DFT-HSE06 gives BaSF6 (C2) a theoretical smallest valence-to-conduction band gap at the same k-point of 6.191 eV. DFT-r2SCAN predicts that Ta5Ge (Cmmm) (lattice parameters set to Ta5Sn values) has a min. optical phonon freq. at Γ (imag. as negative) of 39.11 cm⁻¹. HISS+SOC gives BaW2Se6 (C2/m) a θ_D^el of 168.2 K. DFT-PBEsol gives D0a MoNi3 (remark: without LO-TO splitting) a highest optical phonon frequency at Γ of 279 cm⁻¹. DFT-r2SCAN predicts that NbNiCu2 (P4mm) (lattice parameters set to MoNiCu2 values) has a mean NN distance of 2.489 angstrom and a mean Nb-site bond distance (CN = 12) of 2.670 angstrom. DFT (LDA) predicts that Hf2AlN MAX phase (P63/mmc) has a mean atomic volume of 15.1 Å³/atom. DFT (LDA) predicts that BaSi2 (P6/mmm) (-1% uniaxial strain along [11-20]) has a min. optical phonon freq. at Γ (imag. as negative) of -82.27 cm⁻¹. DFT-HSE06 gives half-Heusler ZrNiGe (F-43m) a min. optical phonon freq. at Γ (imag. as negative) of 219.9 cm⁻¹. DFT-HSE06 gives Y3PtZn3Si2 (P-62m) a theoretical band gap of 0.00 eV. PET-OMAD-S (machine-learned potential) gives Ga4B3P7 (R3m) an isotropic shear modulus μ (Hill approximation) of 61.33 GPa, a Hill-averaged Young's modulus of 153.7 GPa, an elastic modulus C11 of 181.0 GPa, an elastic modulus C12 of 59.81 GPa, an elastic modulus C13 of 54.80 GPa and an elastic modulus C33 of 237.3 GPa. DFT-PBEsol predicts that Ra2LuBiO6 (Fm-3m) has a ρ_calc of 9.815 g/cm³, a mean NN distance of 2.302 angstrom, a unit-cell edge length a of 8.576 angstrom and a mean Lu-site bond distance (CN = 6) of 2.177 angstrom. CAM-B3LYP gives BaAg2GeSSe3 (P1) ([100] axis strained by +2%, remaining dimensions unchanged) a theoretical band gap of 3.76 eV. SevenNet-l3i5 (machine-learned potential) predicts that BaZrSb2O8 (P-3m1) has an elastic modulus C44 of 14.77 GPa, a Voigt-Reuss-Hill Poisson ratio ν_VRH of 0.340, a v_L (polycrystal) of 4.103 km s⁻¹, a v_t (polycrystal) of 2.022 km s⁻¹ and a θ_D^el of 253.2 K. MACE-MPA-0 (machine-learned potential) gives Mg2ScPd (F-43m) (remark: without LO-TO splitting) a highest optical phonon frequency at Γ of 256 cm⁻¹. r2SCAN+rVV10 gives TiZrTaSe6 (P3m1) (under biaxial strain of +0.75% in the (0001) plane) (remark: without LO-TO splitting) a highest optical phonon frequency at Γ of 298 cm⁻¹. DFT-r2SCAN predicts that Ag2GeSSe2 (Imm2) has an E_form of -0.22 eV per atom. rVV10 predicts that β-krypton difluoride has a mean atomic volume of 19.7 Å³/atom. rVV10 gives SnPtS2Se2 (P-3m1) (+2% equibiaxial strain in (0001), other strain components zero) a density of states N(E) averaged over approximately E_F ± 0.2 eV of 0.175 states/eV per atom, a strain energy E_s of 9.485 meV atom⁻¹ and a mean in-plane stress (negative in compression) of 3.188 GPa. vdW-DF3-opt1 gives epsilon1-Cu3Ge (Pmmn) (-1.5% uniaxial strain along [001], other dimensions held) a density of states N(E) averaged over approximately E_F ± 0.2 eV of 0.267 states/eV per atom, a strain energy E_s of 2.714 meV atom⁻¹ and a σ (uniaxial, tension positive) of -3.071 GPa. LDA+U predicts that BaMnZnF6 (P312) (remark: doubtful) has a directionally averaged hole effective mass (harmonic mean) of 7.048 m_0. DFT-HSE06 gives PdPbF6 (R-3) (remark: doubtful: it relaxed to a cell whose proportions differ from the given one's by over 8%) a mean atomic volume of 18.3 Å³/atom. DFT-PBEsol predicts that Ca4Bi6O13 (Amm2) (at p = 5 GPa) has a min. optical phonon freq. at Γ (imag. as negative) of 54.05 cm⁻¹. DFT-r2SCAN predicts that GaAl3P2As2 (Pmm2) (at 1.5 GPa) has a unit-cell edge length a of 3.918 angstrom, a b-axis lattice constant of 3.919 angstrom, a cell length c of 11.06 angstrom, a ρ_calc of 3.545 g/cm³, a mean NN distance of 2.390 angstrom and a distance from aluminum to the closest atom in its first coordination shell of 2.366 angstrom. r2SCAN+rVV10 gives Pb2SnSeTe2 (Imm2) a directionally averaged hole effective mass (harmonic mean) of 0.074 m_0.